Simulation summary

Compound & Symmetry & Case & Functional & Remark & ¹⁷O A-tensor eigenvalue of smallest magnitude [MHz] & Oxygen-17 hyperfine interaction tensor eigenvalue with the middle absolute value [MHz] & ¹⁷O HFC principal value Aii (greatest in magnitude) [MHz] & Core correction A1c to the ¹⁷O Fermi-contact hyperfine coupling [MHz] \\
\hline
monoclinic ZrO2 & P21/c & Ga on Zr's site next to Ta on Zr's site, charge +1, spin 1/2, about C1 symmetry, nucleus: O with 3 Zr at 2.04 to 2.18 Å, 2.93 Å from the atom with the most spin & hybrid DFT (HSE06) & a lower, rearranged state exists & 0.29 & 0.58 & -12.3 & 3.44 \\
m-HfO2 & - & Nb_Hf–Si_Hf center, charge -2, spin 1/2, about C1 symmetry, nucleus: O with 1 Si at 1.65 Å, 1 Hf at 2.11 Å and 1 Nb at 2.16 Å, 2.16 Å from the atom with the most spin & hybrid DFT (HSE06) & may be spin-contaminated & 38.5 & 51.0 & 78.1 & -4.14 \\
beta-Ga2O3 & C2/m & Sn on Ga's site next to interstitial O, charge 0, spin 1/2, on the Ga site with 6 O at a mean 2.00 Å, about C1 symmetry, nucleus: O with 2 Ga at 1.86 to 1.91 Å, 1 Sn at 2.05 Å and 1 O at 2.11 Å, 2.11 Å from the atom with the most spin & hybrid DFT (HSE06) & this charge is never the stable one & -5.01 & -5.32 & -121 & 32.6 \\
α-Al2O3 & R-3c & Ru on Al's site, charge 0, spin 1/2, about C3 symmetry, nucleus: O with 4 Al at 1.84 to 1.99 Å, 4.38 Å from the atom with the most spin, mean of 3 alike & hybrid DFT (HSE06) & - & -0.94 & -0.95 & -2.02 & 0.16 \\
hafnon (HfSiO4) & - & Ti_Hf–v_Si center, charge -3, spin 1/2, about Cs symmetry, nucleus: O with 1 Si at 1.62 Å and 2 Hf at 2.26 to 2.27 Å, 2.21 Å from the atom with the most spin & hybrid DFT (HSE06) & - & -69.4 & -69.7 & -112 & 10.2 \\
alpha-quartz SiO2 & - & C_Si–S_O center, charge +1, spin 1/2, about C1 symmetry, nucleus: O with 2 Si at 1.61 Å, 3.17 Å from the atom with the most spin & hybrid DFT (HSE06) & - & -5.50 & -5.52 & -12.2 & 1.53 \\
ordered Hf0.5Zr0.5O2 & Pc, No. 7 & La_Hf–N_O center, polar orthorhombic phase, Hf and Zr in alternate (001) planes, charge +1, spin 1/2, on the O site with 2 Hf and 2 Zr at a mean 2.19 Å, about C1 symmetry, nucleus: O with 2 Hf at 2.11 to 2.25 Å and 2 Zr at 2.16 to 2.38 Å, 2.63 Å from the atom with the most spin & hybrid DFT (HSE06) & this charge is never the stable one & -0.04 & -0.13 & -8.72 & 2.10 \\
hexagonal La2O3 & P-3m1 & Al on La's site next to Zr on La's site, charge 0, spin 1/2, about Cs symmetry, nucleus: O with 1 Zr at 2.05 Å and 3 La at 2.40 to 2.46 Å, 2.05 Å from the atom with the most spin, mean of 2 alike & hybrid DFT (HSE06) & this charge is never the stable one & 1.73 & 2.01 & -11.3 & 2.50 \\
MgO & - & point defect Os_Mg, charge +2, spin 1, about D4h symmetry, nucleus: O with 1 Os at 2.05 Å and 5 Mg at 2.14 to 2.21 Å, 2.05 Å from the atom with the most spin, mean of 4 alike & hybrid DFT (HSE06) & - & 2.34 & 3.44 & -10.5 & 2.38 \\